DFT results

NiSbTe in P21/c, 121Sb Mössbauer spectrum / r²SCAN / Sb Mössbauer isomer shift with respect to InSb: -2.01 mm/s / Mössbauer quadrupole coupling of antimony: -10.98 mm/s / zz component of the Sb electric-field-gradient tensor in its principal axis system: 25.0 ×10²¹ V/m² / Sb-site field-gradient asymmetry parameter: 0.21
K3Sb2(NO3)2F7 in C2/m, recoil-free γ-ray resonance absorption by antimony-121 / r²SCAN / Sb Mössbauer isomer shift with respect to InSb: -5.93 mm/s / Mössbauer quadrupole coupling of antimony: 15.86 mm/s / zz component of the Sb electric-field-gradient tensor in its principal axis system: -36.2 ×10²¹ V/m² / Sb-site field-gradient asymmetry parameter: 0.12
scandium zinc antimonide (Sc6ZnSb2) in P-62m, recoil-free γ-ray resonance absorption by antimony-121 / r²SCAN / Sb Mössbauer isomer shift with respect to InSb: 1.86 mm/s / Mössbauer quadrupole coupling of antimony: -0.54 mm/s / zz component of the Sb electric-field-gradient tensor in its principal axis system: 1.22 ×10²¹ V/m² / Sb-site field-gradient asymmetry parameter: 0.00
CuSbTe in C2/m, recoil-free γ-ray resonance absorption by antimony-121 / r²SCAN+rVV10 / Sb Mössbauer isomer shift with respect to InSb: -2.80 mm/s / Mössbauer quadrupole coupling of antimony: 8.51 mm/s / zz component of the Sb electric-field-gradient tensor in its principal axis system: 19.4 ×10²¹ V/m² / Sb-site field-gradient asymmetry parameter: 0.97
calcium lanthanum antimonide (CaLa2Sb2) in P4/mbm, recoil-free γ-ray resonance absorption by antimony-121 / r²SCAN+rVV10 / Sb Mössbauer isomer shift with respect to InSb: 1.33 mm/s / Mössbauer quadrupole coupling of antimony: -0.69 mm/s / zz component of the Sb electric-field-gradient tensor in its principal axis system: 1.57 ×10²¹ V/m² / Sb-site field-gradient asymmetry parameter: 0.48
Lu2GaSbO7 in Imma, recoil-free γ-ray resonance absorption by antimony-121 / r²SCAN / Sb Mössbauer isomer shift with respect to InSb: 8.06 mm/s / Mössbauer quadrupole coupling of antimony: -6.22 mm/s / zz component of the Sb electric-field-gradient tensor in its principal axis system: 14.2 ×10²¹ V/m² / Sb-site field-gradient asymmetry parameter: 0.33
TaSbO4 in Pna21, 121Sb Mössbauer spectrum / r²SCAN / Sb Mössbauer isomer shift with respect to InSb: -5.44 mm/s / Mössbauer quadrupole coupling of antimony: 14.97 mm/s / zz component of the Sb electric-field-gradient tensor in its principal axis system: -34.1 ×10²¹ V/m² / Sb-site field-gradient asymmetry parameter: 0.27
K3YSb2Se6 in C2/m, recoil-free γ-ray resonance absorption by antimony-121 / r²SCAN+rVV10 / Sb Mössbauer isomer shift with respect to InSb: -8.38 mm/s / Mössbauer quadrupole coupling of antimony: 0.47 mm/s / zz component of the Sb electric-field-gradient tensor in its principal axis system: -1.07 ×10²¹ V/m² / Sb-site field-gradient asymmetry parameter: 0.02
lanthanum palladium antimonide (LaPdSb) in F-43m, recoil-free γ-ray resonance absorption by antimony-121 / r²SCAN+rVV10 / Sb Mössbauer isomer shift with respect to InSb: 1.09 mm/s / Mössbauer quadrupole coupling of antimony: 0.00 mm/s
Tl3PaSb3S8 in R-3m, recoil-free γ-ray resonance absorption by antimony-121 / r²SCAN+rVV10 / Sb Mössbauer isomer shift with respect to InSb: -8.56 mm/s / Mössbauer quadrupole coupling of antimony: -1.50 mm/s / zz component of the Sb electric-field-gradient tensor in its principal axis system: 3.43 ×10²¹ V/m² / Sb-site field-gradient asymmetry parameter: 0.86
AgPdSbTe3 in Pnma, recoil-free γ-ray resonance absorption by antimony-121 / r²SCAN+rVV10 / Sb Mössbauer isomer shift with respect to InSb: -4.25 mm/s / Mössbauer quadrupole coupling of antimony: -1.60 mm/s / zz component of the Sb electric-field-gradient tensor in its principal axis system: 3.65 ×10²¹ V/m² / Sb-site field-gradient asymmetry parameter: 0.18
Ba6Sb2AsI3 in C2/m, 121Sb Mössbauer spectrum / r²SCAN+rVV10 / Sb Mössbauer isomer shift with respect to InSb: 1.17 mm/s / Mössbauer quadrupole coupling of antimony: -2.08 mm/s / zz component of the Sb electric-field-gradient tensor in its principal axis system: 4.74 ×10²¹ V/m² / Sb-site field-gradient asymmetry parameter: 0.00